{"formula": "MgMn4O8", "sg": "F-43m", "xc": "revPBE", "net magnetization [Bohr magnetons per atom]": 0.77}